DFT results

| Crystal | Space group | Case | Functional | Remark | Result | measured |
|---|---|---|---|---|---|---|
| Sn₂Ge₅Si₅ | No. 156 | uniaxial [112̄0] strain of +1% | GFN1-xTB (tight binding) | - | strain energy 0.570 meV/atom; uniaxial stress (+ tensile, − compressive) 0.690 GPa | - |
| ScAlB₂N₄ | No. 1 | ordered P1 structure with 67% unlike-atom pairs | MACE-MPA-0 (machine-learned potential) | - | Debye temperature from elastic constants 628.4 K | - |
| Ta₅NbN₆ (tantalum niobium nitride) | No. 8 | uniaxial [100] strain of +2% | r2SCAN | - | cell volume per atom 11.5 A^3/atom | - |
| cadmium sulfide (CdS) | No. 186 | - | PBEsol+D3(BJ) | - | calculated bandgap 0.92 eV | CdS (phase not stated): band gap 2.4 eV (bulk crystal) |
| GaAlAs₂ (gallium aluminum arsenide) | No. 26 | - | PBEsol | doubtful | average high-frequency dielectric constant 11.15; static refractive index n(0) averaged over directions 3.339 | - |
| Hg2PbP2 | Cmcm | - | PET-OMAD-S (machine-learned potential) | - | formation energy from the elements 0.08 eV per atom | - |
| NiO | R-3m | - | PBE+U | - | maximum local spin moment 1.685 Bohr magnetons | ordered moment 2 μB (rhombohedral, for Ni, neutron diffraction) |
| Zn2SiO4 | Fd-3m | - | HSE06@PBE | - | calculated direct gap Eg,dir 4.538 eV | Zn2SiO4 (willemite, R-3): band gap 5.4 eV |